Compound & Symmetry & Theory & Bulk modulus [GPa] \\
\hline
BaAg2ZnF8 & P-1 & r²SCAN & 49 \\
SrAu2ZnSi (strontium gold zinc silicide) & I-4m2, #119 & r²SCAN & 82 \\
Ta2Nb4Mo & P-1 & r²SCAN & 193 \\
YSc2Al9 intermetallic & P4/mmm, #123 & r²SCAN & 90 \\
CaInGa3 intermetallic & Pmn21, #31 & r²SCAN & 54 \\
LaRuAsF & P4/nmm, #129 & r²SCAN & 117 \\
Ca2Ni4IrGe3 (calcium nickel iridium germanide) & P-4m2, #115 & r²SCAN & 121 \\
Rb3AgSe2 (rubidium silver selenide) & R-3c, #167 & r²SCAN+rVV10 & 18 \\
PdAg2Zn6 intermetallic & P-62m, #189 & r²SCAN & 106 \\
C14H20N2NaO2P & Cc, #9 & r²SCAN+rVV10 & 10 \\
BaSrSi2 & Amm2 & r²SCAN & 40 \\
Ti2Pt9Cu & P4/mmm & r²SCAN & 251 \\